Calculated properties

Task: estimate the r²SCAN+SOC result for a neutral W vacancy in TiTaWRu (space group P4mm) (32-atom cell, from the pure elements) (remark: doubtful: it includes the strain energy of another functional's geometry).
Answer: defect formation enthalpy ΔHf 2.72 eV